Task: estimate the HSE06 result for PtMn2Ba3O9 (10-11) (R-3m, no. 166) (top layer Ba, then O, from the bulk band edges).
Answer: ionization potential (IP) 5.70 eV

Task: estimate the HSE06 result for ZnSr2BaO4 (130) (Cmcm, no. 63) (top layer half a layer of Zn, then Ba, from the bulk band edges).
Answer: ionization potential (IP) 4.46 eV